Calculated properties

## amorphous indium gallium oxide with an atomic In:Ga ratio of 2:1, Ga atom (neighbours O at 1.85, 1.90, 1.93, 1.94 and 2.02 Å; nearest metal In at 3.02 Å; 2.66 Å from the defect) at interstitial H (charge 0; as H on metal; nearest metals In at 2.1 Å, Ga at 2.7 Å, In at 2.8 Å, In at 3.2 Å and Ga at 3.2 Å)
r2SCAN results
remark: a learned potential made the glass; the structure isn't a minimum in HSE06; this form is never the stable one in HSE06
s-projected atomic spin population (PAW sphere): -0.002 electrons
spin-up minus spin-down p occupancy of the atom's PAW sphere: -0.003 electrons
n$_d$↑ − n$_d$↓ in the atom's PAW sphere: 0.000 electrons

## a-InGaZnO$_4$ obtained at a quenching rate of 3 K ps⁻¹, O atom (neighbours Ga at 1.82 Å (which has 3 O), Zn at 1.89 Å (4 O), In at 2.18 Å (6 O); 3.0 Å from the defect) at an O vacancy holding one H (charge 0; as H on metal; the missing O was bonded to 1 In, 1 Ga and 2 Zn; nearest metals Ga at 1.8 Å, Zn at 2.1 Å, In at 2.4 Å, Zn at 2.5 Å and Ga at 3.5 Å)
HSE06 on r²SCAN geometries results
remark: a learned potential made the glass; it may ionize in a larger cell; this form is never the stable one in HSE06
s-projected atomic spin population (PAW sphere): 0.005 electrons
spin-up minus spin-down p occupancy of the atom's PAW sphere: 0.057 electrons

## amorphous 1:1:4 indium-gallium-zinc oxide, O atom (neighbours Zn at 1.91 Å (which has 5 O), Zn at 1.96 Å (4 O), In at 2.06 Å (5 O); 2.45 Å from the defect) at interstitial H (charge 0; as H on metal; nearest metals Zn at 1.7 Å, Zn at 2.0 Å, Zn at 3.0 Å, Zn at 3.2 Å and In at 3.3 Å)
HSE06 on r²SCAN geometries results
remark: a learned potential made the glass; the structure isn't a minimum in HSE06; this form is never the stable one in HSE06
s-projected atomic spin population (PAW sphere): 0.004 electrons
spin-up minus spin-down p occupancy of the atom's PAW sphere: 0.065 electrons

## amorphous indium zinc oxide with an atomic In:Zn ratio of 5:1, H atom (neighbours In at 1.87 Å (which has 4 O), In at 2.11 Å (5 O), In at 2.19 Å (5 O); nearest O at 2.54 and 2.57 Å) at an O vacancy holding two H (charge +1; as two H on metals; the missing O was bonded to 3 In; nearest metals In at 2.1 Å, In at 2.1 Å, In at 2.2 Å, Zn at 3.3 Å and Zn at 3.4 Å)
r2SCAN results
remark: a learned potential made the glass; the structure isn't a minimum in HSE06; this form is never the stable one in HSE06
s-projected atomic spin population (PAW sphere): 0.002 electrons

## amorphous 5:1:3 indium-gallium-zinc oxide, H atom (neighbours Zn at 1.74 Å (which has 5 O); nearest O at 2.42 and 2.48 Å) with the most spin in its sphere at interstitial H (charge 0; as H on metal; nearest metals Zn at 1.7 Å, In at 2.7 Å, In at 2.9 Å, Zn at 2.9 Å and In at 3.5 Å)
LAK on r²SCAN geometries results
remark: a learned potential made the glass; the structure isn't a minimum in HSE06; this form is never the stable one in HSE06
s-projected atomic spin population (PAW sphere): 0.260 electrons

## amorphous 3:2:1 indium-gallium-zinc oxide, Ga atom (neighbours O at 1.82, 1.85 and 1.87 Å; nearest metal In at 3.01 Å; 1.54 Å from the defect) with the most spin in its sphere at an O vacancy (charge +1; the missing O was bonded to 3 In and 1 Ga; nearest metals Ga at 1.5 Å, In at 1.9 Å, In at 2.3 Å, In at 2.9 Å and Ga at 3.7 Å)
LAK on r²SCAN geometries results
remark: a learned potential made the glass; this form is never the stable one in HSE06
s-projected atomic spin population (PAW sphere): 0.049 electrons
spin-up minus spin-down p occupancy of the atom's PAW sphere: 0.076 electrons
n$_d$↑ − n$_d$↓ in the atom's PAW sphere: 0.013 electrons

## amorphous gallium zinc oxide with an atomic Ga:Zn ratio of 1:5, O atom (neighbours Ga at 1.89 Å (which has 4 O), Zn at 1.98 Å (4 O), Zn at 2.03 Å (4 O), Zn at 2.10 Å (3 O); 3.37 Å from the defect) at an O vacancy (charge +1; the missing O was bonded to 4 Zn; nearest metals Zn at 1.8 Å, Zn at 2.3 Å, Zn at 2.5 Å, Zn at 2.7 Å and Zn at 3.1 Å)
HSE06 on r²SCAN geometries results
remark: a learned potential made the glass; it may ionize in a larger cell; this form is never the stable one in HSE06
s-projected atomic spin population (PAW sphere): 0.010 electrons
spin-up minus spin-down p occupancy of the atom's PAW sphere: 0.025 electrons

## glassy Ga$_2$O$_3$, O atom (neighbours Ga at 1.78 Å (which has 4 O), Ga at 1.78 Å (3 O); 3.3 Å from the defect) at an O vacancy (charge +1; the missing O was bonded to 4 Ga; nearest metals Ga at 1.7 Å, Ga at 2.1 Å, Ga at 2.2 Å, Ga at 2.3 Å and Ga at 3.3 Å)
HSE06 on r²SCAN geometries results
remark: a learned potential made the glass; this form is never the stable one in HSE06
s-projected atomic spin population (PAW sphere): 0.003 electrons
spin-up minus spin-down p occupancy of the atom's PAW sphere: 0.051 electrons

## amorphous 4:2:3 indium-gallium-zinc oxide, In atom (neighbours O at 2.05, 2.14, 2.14 and 2.29 Å; nearest metal Ga at 3.18 Å; 1.88 Å from the defect) with the most spin in its sphere at an O vacancy (charge +1; the missing O was bonded to 3 In; nearest metals In at 1.9 Å, In at 2.2 Å, In at 2.3 Å, Ga at 3.0 Å and Zn at 3.1 Å)
r2SCAN results
remark: a learned potential made the glass; it may ionize in a larger cell; this form is never the stable one in HSE06
s-projected atomic spin population (PAW sphere): 0.070 electrons
spin-up minus spin-down p occupancy of the atom's PAW sphere: 0.060 electrons
n$_d$↑ − n$_d$↓ in the atom's PAW sphere: 0.008 electrons

## amorphous gallium zinc oxide with an atomic Ga:Zn ratio of 1:2, Ga atom (neighbours O at 1.83, 1.85 and 1.88 Å; nearest metal Zn at 2.68 Å; 3.48 Å from the defect) with the most spin in its sphere at an O vacancy holding one H (charge 0; as H on metal; the missing O was bonded to 2 Ga and 2 Zn; nearest metals Ga at 1.8 Å, Zn at 2.6 Å, Zn at 2.8 Å, Zn at 3.3 Å and Ga at 3.4 Å)
LAK on r²SCAN geometries results
remark: a learned potential made the glass; this form is never the stable one in HSE06
s-projected atomic spin population (PAW sphere): 0.078 electrons
spin-up minus spin-down p occupancy of the atom's PAW sphere: 0.103 electrons
n$_d$↑ − n$_d$↓ in the atom's PAW sphere: 0.011 electrons

## amorphous In-Ga-Zn oxide (In:Ga:Zn = 5:1:6), O atom (neighbours Zn at 1.96 Å (which has 4 O), Zn at 1.99 Å (4 O), Zn at 2.04 Å (4 O), Zn at 2.07 Å (4 O); 2.34 Å from the defect) at interstitial H (charge 0; as H on metal; nearest metals Zn at 1.7 Å, Zn at 2.0 Å, Zn at 2.5 Å, In at 2.6 Å and Zn at 3.0 Å)
r2SCAN results
remark: a learned potential made the glass; the structure isn't a minimum in HSE06; this form is never the stable one in HSE06
s-projected atomic spin population (PAW sphere): 0.005 electrons
spin-up minus spin-down p occupancy of the atom's PAW sphere: 0.166 electrons

## amorphous 3:1:2 indium-gallium-zinc oxide, In atom (neighbours O at 2.09, 2.09, 2.15, 2.19 and 2.26 Å; nearest metal Zn at 2.96 Å; 4.9 Å from the defect) at an O vacancy (charge +1; the missing O was bonded to 2 In, 1 Ga and 1 Zn; nearest metals Ga at 1.8 Å, In at 2.2 Å, In at 2.6 Å, Zn at 2.7 Å and Ga at 3.7 Å)
LAK on r²SCAN geometries results
remark: a learned potential made the glass; it may ionize in a larger cell; this form is never the stable one in HSE06
s-projected atomic spin population (PAW sphere): 0.002 electrons
spin-up minus spin-down p occupancy of the atom's PAW sphere: 0.001 electrons
n$_d$↑ − n$_d$↓ in the atom's PAW sphere: 0.000 electrons

## amorphous 2:1:2 indium-gallium-zinc oxide, Ga atom (neighbours O at 1.81, 1.81 and 1.89 Å; nearest metal Zn at 3.01 Å; 1.77 Å from the defect) with the most spin in its sphere at an O vacancy (charge +1; the missing O was bonded to 1 In, 1 Ga and 1 Zn; nearest metals Ga at 1.8 Å, Zn at 1.9 Å, In at 2.4 Å, Zn at 3.3 Å and Zn at 3.4 Å)
LAK on r²SCAN geometries results
remark: a learned potential made the glass; this form is never the stable one in HSE06
s-projected atomic spin population (PAW sphere): 0.038 electrons
spin-up minus spin-down p occupancy of the atom's PAW sphere: 0.065 electrons
n$_d$↑ − n$_d$↓ in the atom's PAW sphere: 0.014 electrons

## amorphous 1:3:6 indium-gallium-zinc oxide, Zn atom (neighbours O at 1.87, 1.96, 2.01 and 2.08 Å; nearest metal Zn at 2.93 Å; 3.71 Å from the defect) at interstitial H (charge 0; as H on metal; nearest metals Zn at 1.7 Å, Zn at 1.7 Å, Zn at 2.8 Å, Zn at 3.0 Å and Zn at 3.1 Å)
r2SCAN results
remark: a learned potential made the glass; the structure isn't a minimum in HSE06; this form is never the stable one in HSE06
s-projected atomic spin population (PAW sphere): -0.002 electrons
spin-up minus spin-down p occupancy of the atom's PAW sphere: -0.002 electrons
n$_d$↑ − n$_d$↓ in the atom's PAW sphere: 0.005 electrons

## amorphous 3:1:1 indium-gallium-zinc oxide, In atom (neighbours O at 2.09, 2.09, 2.10, 2.16 and 2.21 Å; nearest metal Zn at 3.09 Å; 4.26 Å from the defect) at an O vacancy holding one H (charge 0; as H on metal; the missing O was bonded to 2 In, 1 Ga and 1 Zn; nearest metals In at 2.0 Å, In at 2.1 Å, In at 2.5 Å, Zn at 2.6 Å and Ga at 3.2 Å)
HSE06 on r²SCAN geometries results
remark: a learned potential made the glass; this form is never the stable one in HSE06
s-projected atomic spin population (PAW sphere): 0.001 electrons
spin-up minus spin-down p occupancy of the atom's PAW sphere: 0.001 electrons
n$_d$↑ − n$_d$↓ in the atom's PAW sphere: 0.001 electrons

## amorphous gallium zinc oxide with an atomic Ga:Zn ratio of 5:1, Ga atom (neighbours O at 1.81, 1.85 and 1.86 Å; H at 1.57 Å; nearest metal Zn at 3.10 Å; 1.57 Å from the defect) at an O vacancy holding two H (charge +1; as two H on metals; the missing O was bonded to 2 Ga and 2 Zn; nearest metals Ga at 2.0 Å, Zn at 2.0 Å, Zn at 2.3 Å, Ga at 2.4 Å and Ga at 3.3 Å)
HSE06 on r²SCAN geometries results
remark: a learned potential made the glass; this form is never the stable one in HSE06
s-projected atomic spin population (PAW sphere): 0.008 electrons
spin-up minus spin-down p occupancy of the atom's PAW sphere: 0.016 electrons
n$_d$↑ − n$_d$↓ in the atom's PAW sphere: 0.003 electrons